{"compound": "amorphous InGaZnO4", "system": "In atom (bonded to 6 O; 3.75 Å from the defect) at an O vacancy (charge 0; the missing O was bonded to 3 In and 1 Ga; nearest metals Ga at 1.8 Å, In at 2.0 Å, In at 2.3 Å, In at 2.6 Å and Ga at 3.6 Å)", "method": "r2SCAN", "remark": "not checked against measurements; a learned potential made the glass; it may ionize in a larger cell; with the core hole its sign may differ", "initial-state In 1s binding-energy shift (relative to its element's mean in the defect-free film) [eV]": -0.10, "initial-state In 1s binding-energy shift (relative to the same atom without the defect) [eV]": -0.02}